DFT results

[r²SCAN+rVV10] Sn2SeBr2 (space group C2/m) (remark: without LO-TO splitting): highest zone-center phonon = 185 cm-1
[r²SCAN+rVV10] LiSc(SO4)2 (space group R3) (remark: without LO-TO splitting): highest zone-center phonon = 1350 cm-1
[r²SCAN] FeSeS (space group P213) (remark: without LO-TO splitting): highest zone-center phonon = 388 cm-1
[r²SCAN+rVV10] barium cadmium chloride Ba2CdCl6 (space group P-62m) (remark: without LO-TO splitting): highest zone-center phonon = 261 cm-1